Calculated properties

Compound & Symmetry & System & Functional & Remark & Result \\
\hline
IrIn6 & P4/mmm & at 4 GPa & r2SCAN meta-GGA & - & volume 22.7 Å³ per atom \\
Mg$_{3}$Se$_{4}$Zn & Amm2, No. 38 & - & r2SCAN+SOC & - & theoretical band gap 2.53 eV \\
Hg$_{6}$SSe$_{5}$ & P3m1, No. 156 & - & Stillinger-Weber (force field) & - & volume 27.6 Å³ per atom \\
AsBa$_{4}$BiPb$_{2}$Sb$_{2}$ & Pm, No. 6 & - & PET-MAD-S 1.6 (machine-learned potential) & - & lowest optical phonon at the zone centre (negative if imaginary) 27.32 cm⁻¹ \\
BaCu$_{2}$Mg & R3m, No. 160 & - & SevenNet-l3i5 (machine-learned potential) & without LO-TO splitting & highest zone-center phonon frequency 232 cm⁻¹ \\
B19 PtV & Pmma, No. 51 & - & OFR2 & - & formation energy -0.58 eV per atom \\
As$_{2}$PtTi$_{6}$ & P$\bar{6}$2m, No. 189 & - & DFT-LDA & - & formation energy -0.84 eV per atom \\
TiPtAuLi & I-4m2 & - & r2SCAN meta-GGA & - & volume 15.1 Å³ per atom \\
In4AsBi3 & Pmm2 & - & N12 & - & formation energy 0.06 eV per atom \\
TaZr2S5Se & P3m1 & - & rVV10 & - & lowest optical phonon at the zone centre (negative if imaginary) 18.24 cm⁻¹ \\
Cd$_{2}$SiTe$_{4}$ & I$\bar{4}$2m, No. 121 & - & DFT (PBEsol) & - & elastic constant C33 32.06 GPa; elastic constant C44 18.95 GPa; Poisson's ratio (Hill average) 0.295; longitudinal speed of sound in a polycrystal 2.765 km/s; transverse speed of sound in a polycrystal 1.490 km/s; elastic Debye temperature 154.0 K \\
Be$_{2}$N$_{2}$Sr & I4/mcm, No. 140 & - & r2SCAN meta-GGA & doubtful: two programs disagree under PBEsol & thermal expansion coefficient across the c axis at 300 K 1.679 10⁻⁶/K \\
BiCuLi$_{2}$ & F$\bar{4}$3m, No. 216 & - & r2SCAN meta-GGA & - & volume 17.0 Å³ per atom \\
HfNbS2Te2 & P3m1 & - & r2SCAN+rVV10 & - & formation energy -1.10 eV per atom \\
MoPtNi2 & Pmm2 & - & r2SCAN meta-GGA & - & density 13.10 g/cm³; mean distance to the nearest neighbour 2.453 Å; lattice constant a 2.681 Å; lattice constant b 3.733 Å; lattice constant c 5.174 Å; shortest distance from Pt to another atom 2.525 Å \\
Ir2AgZn4 & Cmmm & - & SevenNet-l3i5 (machine-learned potential) & - & lowest optical phonon at the zone centre (negative if imaginary) 42.85 cm⁻¹ \\
BaFeSO6 & P312 & - & TASK & - & theoretical band gap 0.61 eV \\
Mg2CdZnSe4 & P-4m2 & -1% biaxial strain in the (110) plane & MACE-MPA-0 (machine-learned potential) & - & energy relative to the unstrained cell 0.838 meV/atom; mean in-plane stress, positive in tension -0.501 GPa \\
HfLaO$_{6}$Sr$_{2}$ & C2/m, No. 12 & - & HSE06 hybrid DFT & - & volume 15.7 Å³ per atom \\
BaScSe$_{2}$ & R$\bar{3}$m, No. 166 & - & HSE06 hybrid DFT & - & bulk modulus 60 GPa \\
CaCo$_{2}$PSi & I4mm, No. 107 & - & HISS & without LO-TO splitting & highest zone-center phonon frequency 420 cm⁻¹ \\
TaTi$_{2}$W$_{2}$ & I4/mmm, No. 139 & - & DFT (PBEsol) & - & bulk modulus 187 GPa \\
magnesium aluminate & Cmcm, No. 63 & - & r2SCAN meta-GGA & - & energy relative to the Fd-3m structure 96.15 meV/atom \\
Si$_{7}$Sn$_{3}$ & I$\bar{4}$m2, No. 119 & - & r2SCAN meta-GGA & - & density of states within about 0.2 eV of the Fermi level 0.119 states/eV per atom \\